We ran a search for hops corrected in HSE06 (with a learned potential, which alone relaxed some or all structures) on MgZr4O9 in I-4 (ion: Cu, by: interstitial, directions: 1) and found that its migration barrier for interstitial Cu along the easiest path, by HSE06 is 1.29 eV. We ran a search for hops corrected in HSE06 (with a learned potential, which alone relaxed some or all structures) on MnV3O7 in Pnma (ion: Cu, by: interstitial, directions: 1) and found that its migration barrier for interstitial Cu along the easiest path, by HSE06 is 0.26 eV. We ran a search for hops corrected in HSE06 (with a learned potential, which alone relaxed some or all structures) on Sc2Ge2O7 in Fd-3m (ion: Cu, by: interstitial, directions: 1) and found that its migration barrier for interstitial Cu along the easiest path, by HSE06 is 1.90 eV. When Mo2Al4O9 in P-3c1, No. 165 is calculated with a search for hops corrected in HSE06 (with a learned potential, which alone relaxed some or all structures) (remark: here with no correction for the supercell's size), the migration barrier for interstitial Cu along the easiest path, by HSE06 is 1.71 eV. We ran HSE06 (on a learned potential's structures, which DFT didn't relax again where its forces were small, with any size correction from that potential's own relaxations, and in HSE06's lattice) on Al2BiAcO6 in Imm2, No. 44 (remark: here with no correction for the supercell's size) and found that its migration barrier for interstitial Cu along the easiest path, by HSE06 is 2.57 eV. We ran HSE06 (on a learned potential's structures, which DFT didn't relax again where its forces were small, with any size correction from that potential's own relaxations, and in HSE06's lattice) on Ti2HfO6 in Pbcn, No. 60 (remark: here with no correction for the supercell's size) and found that its migration barrier for interstitial Cu along the easiest path, by HSE06 is 0.8 eV. We ran a search for hops corrected in HSE06 (with a learned potential, which alone relaxed some or all structures) on pyrochlore Y2Ge2O7 in Fd-3m (ion: Cu, by: interstitial, directions: 1) and found that its migration barrier for interstitial Cu along the easiest path, by HSE06 is 2.02 eV. We ran HSE06 (on a learned potential's structures, which DFT didn't relax again where its forces were small, with any size correction from that potential's own relaxations, and in HSE06's lattice) on tritin tetranitride (Sn3N4) in I-43d, No. 220 (ion: Cu, by: interstitial, directions: 1) and found that its migration barrier for interstitial Cu along the easiest path, by HSE06 is 0.66 eV. We ran HSE06 (on a learned potential's structures, which DFT didn't relax again where its forces were small, with any size correction from that potential's own relaxations, and in HSE06's lattice) on LaHfSiB3O10 in Pc (ion: Cu, by: interstitial, directions: 1) and found that its migration barrier for interstitial Cu along the easiest path, by HSE06 is 2.86 eV. We ran a search for hops corrected in HSE06 (with a learned potential, which alone relaxed some or all structures) on SmAlO3 in R-3c (ion: Cu, by: interstitial, directions: 1) (remark: here with no correction for the supercell's size) and found that its migration barrier for interstitial Cu along the easiest path, by HSE06 is 0.79 eV. We ran a search for hops corrected in HSE06 (with a learned potential, which alone relaxed some or all structures) on Y3Li3Te2O12 in Ia-3d, No. 230 (ion: Cu, by: interstitial, directions: 1) and found that its migration barrier for interstitial Cu along the easiest path, by HSE06 is 0.6 eV. We ran HSE06 (on a learned potential's structures, which DFT didn't relax again where its forces were small, with any size correction from that potential's own relaxations, and in HSE06's lattice) on NiMg2O4 in Cmmm, No. 65 (ion: Cu, by: interstitial, directions: 1) (remark: here with no correction for the supercell's size) and found that its migration barrier for interstitial Cu along the easiest path, by HSE06 is 0.3 eV. We ran HSE06 (on a learned potential's structures, which DFT didn't relax again where its forces were small, with any size correction from that potential's own relaxations, and in HSE06's lattice) on vanadium(II) phosphate (V3(PO4)2) in Cmce, No. 64 (remark: here with no correction for the supercell's size) and found that its migration barrier for interstitial Cu along the easiest path, by HSE06 is 1.14 eV. When Al3ZnGeN5 in Cm, No. 8 (ion: Cu, by: interstitial, directions: 1) is calculated with a search for hops corrected in HSE06 (with a learned potential, which alone relaxed some or all structures) (remark: here with no correction for the supercell's size), the migration barrier for interstitial Cu along the easiest path, by HSE06 is 1.91 eV. We ran a search for hops corrected in HSE06 (with a learned potential, which alone relaxed some or all structures) on YLaCaO4 in Pnma, No. 62 (ion: Cu, by: interstitial, directions: 1) and found that its migration barrier for interstitial Cu along the easiest path, by HSE06 is 0.95 eV. We ran HSE06 (on a learned potential's structures, which DFT didn't relax again where its forces were small, with any size correction from that potential's own relaxations, and in HSE06's lattice) on Be4B6O13 in P3, No. 143 (remark: here with no correction for the supercell's size) and found that its migration barrier for interstitial Cu along the easiest path, by HSE06 is 1.43 eV.